Simulation summary

At the ωB97M-V//ωB97X-D3(BJ) level, the gas-phase ion-pair formation e⁻ + Ru(cod)(CO)3 → Ru(cod)(CO)2⁻ + CO⁺ + e⁻ (cod: 1,5-cyclooctadiene) (remark: not checked against measurements) shows a thermochemical threshold at 0 K of 14.54 eV.
At the r²SCAN-D4//ωB97X-D3(BJ) level, gaseous HfH2Cl⁻ (singlet, anion of: chlorodihydridohafnium) shows a singlet-to-triplet electronic energy change of 0.13 eV.
According to transition-state theory on HSE06-D3(BJ)//r²SCAN+rVV10, the reaction [C6H6N]* + Hf(OtBu)4 → OtBu* + [C6H6N]Hf(OtBu)3 (Hf(OtBu)4 = tetrakis(tert-butoxo)hafnium) at a full inhibitor layer of aniline (bound by aniline + OH* → C6H6N* + H2O; 4.2 per nm²), less one molecule per cell, on amorphous HfO₂ with 6.7×10¹⁴ OH/cm² (1.19 nm² cell, gas at 10 Pa) (remark: not checked against measurements; an unconfirmed saddle; crowded by its periodic images; one patch of a glass that a learned potential made; with estimated vibrations) has a log₁₀ of the net reaction rate per surface site (s⁻¹) at 150 °C, side reactions ignored of -17.9, a log₁₀ of the net reaction rate per surface site (s⁻¹) at 250 °C, side reactions ignored of -15.7 and a log₁₀ of the net reaction rate per surface site (s⁻¹) at 350 °C, side reactions ignored of -14.1.
According to ωB97M(2)//PBE0-D3(BJ), the gas-phase reaction NiF2 + H2 → NiHF + HF (remark: not checked against measurements) has a reaction enthalpy at 298 K of 92.1 kJ mol⁻¹.
According to r²SCAN, Mn segregated to the coincidence interface between Mo(110) and Si-terminated 3C-SiC(111) (substituting on the most open Mo site, one solute atom per 0.84 nm², matched at 6:5 surface cells, rotated by 19.5°, SiC strained by 2.3% and 0.2%) (remark: not checked against measurements; an idealized interface, with no sites tried inside the SiC) has a segregation energy relative to a substitutional site in bulk Mo (negative = favorable segregation) of -0.26 eV.
At the r²SCAN level, wz-AlN with a cation-site Y concentration of 8.33% ((0001) film at +3% biaxial strain, one quasi-random Al44Y4N48 cell) (remark: the same calculation in r2SCAN+rVV10 missed its lab check) shows a squared thickness-mode coupling factor k_t² of 16.7 %.
According to scalar-relativistic r²SCAN, the Ga–Ta pair (neutral atoms, isolated) (lowest electronic state found) has an E(HOMO) at a distance of 1.4 Å of -4.62 eV, an E(HOMO) at a distance of 1.5 Å of -4.67 eV, an E(HOMO) at a distance of 1.6 Å of -4.48 eV, an E(HOMO) at a distance of 1.8 Å of -4.28 eV, an E(HOMO) at a distance of 2 Å of -3.99 eV and an E(HOMO) at a distance of 2.2 Å of -3.54 eV.
At the ωB97M(2)//PBE0-D3(BJ) level, the gas-phase reaction Ga(OEt)3 → GaH(OEt)2 + MeCHO (remark: not checked against measurements) shows a reaction enthalpy at 298 K of 102.8 kJ mol⁻¹.